DFT results

r2SCAN+rVV10 run on TlBrCl (111) [Fmm2] finished: surface formation energy = 0.2 J m-2
r2SCAN run on La6Ir2Cu (10-12) [P-31m] finished: surface formation energy = 0.7 J m-2